Simulation summary

BaFeS2O8 (#12), element: Fe; PBEsol+U+V (U and V by linear response); highest PBEsol+U+V on-site magnetic moment 3.44 μB
inverse spinel nickel manganite (#74), element: Mn; PBEsol+U+V (U and V by linear response); highest PBEsol+U+V on-site magnetic moment 3.97 μB
Cs2CoMn2S4 (I-42d), element: Mn; PBEsol+U+V (U and V by linear response); highest PBEsol+U+V on-site magnetic moment 4.31 μB
NbOsRb2O6 (#186), element: Os; PBEsol+U+V (U and V by linear response); highest PBEsol+U+V on-site magnetic moment 1.25 μB
FeZnOCl3 (#25), element: Fe; PBEsol+U+V (U and V by linear response); highest PBEsol+U+V on-site magnetic moment 3.79 μB
VFeO3 (#148), element: V; PBEsol+U+V (U and V by linear response); highest PBEsol+U+V on-site magnetic moment 3.86 μB
RhTeCl (#12), element: Rh; PBEsol+U+V (U and V by linear response); highest PBEsol+U+V on-site magnetic moment 0.00 μB
rutile manganese dioxide, element: Mn; PBEsol+U+V (U and V by linear response); highest PBEsol+U+V on-site magnetic moment 2.65 μB
Ca4FeO5 (R-3m), element: Fe; PBEsol+U+V (U and V by linear response); highest PBEsol+U+V on-site magnetic moment 3.54 μB
VCuF8 (#2), element: Cu; PBEsol+U+V (U and V by linear response); highest PBEsol+U+V on-site magnetic moment 1.14 μB
Fe2P2O7 (ferrous pyrophosphate) (#12), element: Fe; PBEsol+U+V (U and V by linear response); highest PBEsol+U+V on-site magnetic moment 3.46 μB
CoFeF6 (P21/c), element: Co; PBEsol+U+V (U and V by linear response); highest PBEsol+U+V on-site magnetic moment 3.98 μB
powellite (calcium molybdate), element: Mo; PBEsol+U+V (U and V by linear response); highest PBEsol+U+V on-site magnetic moment 0.00 μB
Fe3CuO6 (#7), element: Fe; PBEsol+U+V (U and V by linear response); highest PBEsol+U+V on-site magnetic moment 3.79 μB
MnCuSeI (#129), element: Mn; PBEsol+U+V (U and V by linear response); highest PBEsol+U+V on-site magnetic moment 4.30 μB
TcCuAc2O6 (#14), element: Tc; PBEsol+U+V (U and V by linear response); highest PBEsol+U+V on-site magnetic moment 1.68 μB